Simulation summary

With r2SCAN, we obtain for polar orthorhombic (Pca21) ZrO2 with Be on 3.12% of the cation sites and compensating vacancies on 1.56% of the O sites ((001) film at -2% biaxial strain, one quasi-random Zr31BeO63 cell, single domain, axis 1 the long one and 3 along the polarization as counted from fluorite) (remark: not checked against measurements; functionals disagree widely) a piezoelectric stress constant e33 of -1.50 C/m2.
Calculations on an In atom (with a share of the trapped electrons; neighbours O at 2.12, 2.12, 2.16 and 2.50 Å; nearest metal Zn at 2.69 Å; 1.7 Å from the defect) at an O vacancy holding one H (charge -1; as H on metal; the missing O was bonded to 2 In and 2 Zn; nearest metals In at 1.7 Å, Zn at 1.8 Å, In at 2.1 Å, Zn at 2.3 Å and Ga at 3.4 Å) in a-InGaZnO$_4$ at a low density of 5.24 g/cm³ with HSE06 on r²SCAN geometries (remark: such values missed their lab check, which had only other elements; a learned potential made the glass; it may ionize in a larger cell; metals trap two of the electrons, and in HSE06 such forms are almost never as stable as charge +1) yield a ¹¹⁵In NQCC (C_Q) of -334 MHz and an asymmetry parameter of the nuclear quadrupole interaction of 0.53.
With transition-state theory on optB88-vdW//r²SCAN+rVV10, we obtain for the reaction [C5H7O2]* + Ru(tmm)(CO)3 → [C5H7O2]Ru(tmm)(CO)2* + CO (Ru(tmm)(CO)3 = tricarbonyl(trimethylenemethane)ruthenium) at a full inhibitor layer of acetylacetone (enol) (bound by Hacac + NH2* → C5H7O2* + NH3; 3.4 per nm²) on amorphous Si3N4 with 4.3 NH2 and 4.3 NH per nm² (1.16 nm² cell, gas at 10 Pa) (remark: not checked against measurements; from a constrained structure, not a true saddle; its edge-sharing tetrahedra may be unusually reactive; one patch of a glass that a learned potential made; the slab has a lower form; with estimated vibrations) a log10 of the net rate per site in s⁻¹ at 150 °C, for this reaction in the absence of competing ones of -15.4, a log10 of the net rate per site in s⁻¹ at 250 °C, for this reaction in the absence of competing ones of -12.5 and a log10 of the net rate per site in s⁻¹ at 350 °C, for this reaction in the absence of competing ones of -10.5.
Calculations on gaseous SiMe3Br⁻ (doublet, in loosely held pieces, anion of: bromotrimethylsilane) with ωB97X-D3(BJ) (remark: the ion is at best metastable) yield a shortest Si–C distance of 1.876 Å and a d(Si–Br) of 4.027 Å.
With PBEsol, we obtain for La-doped polar orthorhombic Hf$_{0.5}$Zr$_{0.5}$O$_2$ (Pca2₁) with La on 6.25% of cation sites and charge-compensating vacancies on 1.56% of O sites ((001) film at -2% biaxial strain, one quasi-random Hf15Zr15La2O63 cell) (remark: not checked against measurements) an a-axis lattice constant of 5.166 Å, a unit-cell edge b of 4.959 Å and a c lattice parameter of 5.174 Å.
Calculations on the 10 O atoms (those within 4 Å of the defect) at interstitial H (charge -1; as H on metal; nearest metals Ga at 1.8 Å, In at 2.0 Å, In at 2.7 Å, In at 3.0 Å and Ga at 3.0 Å) in a-In–Ga–Zn–O with cation ratio In:Ga:Zn = 2:2:1 with r2SCAN (remark: not checked against measurements; a learned potential made the glass; usually not the lowest form at this charge; without the cell's charged background, about 0.2 eV higher per unit of positive charge) yield a mean O 1s ΔBE (initial state, same atoms, defective minus defect-free) of -0.16 eV.
With transition-state theory on optB88-vdW//r²SCAN+rVV10, we obtain for the reaction MoF6 → MoF5* + F* on bare Ru(0001) surface (1.01 nm² cell, gas at 10 Pa) (remark: r2SCAN+rVV10 missed its lab check on sticking probabilities) a log10 of the net rate per site in s⁻¹ at 150 °C, for this reaction in the absence of competing ones of 4.2, a log10 of the net rate per site in s⁻¹ at 250 °C, for this reaction in the absence of competing ones of 4.2, a log10 of the net rate per site in s⁻¹ at 350 °C, for this reaction in the absence of competing ones of 3.8 and a log10 of the net rate per site in s⁻¹ at 450 °C, for this reaction in the absence of competing ones of 1.7.
With PBEsol ΔSCF on HSE06 geometries, we obtain for the mean line of the regular O atoms inside the amorphous Al2O3 in a stack of Al$_2$O$_3$ film on (0001)-oriented 4H-SiC (remark: one small model of the interface) an O 1s XPS peak position in binding energy (4H-SiC VBM at zero, calibrated to one measured peak) of 531.19 eV.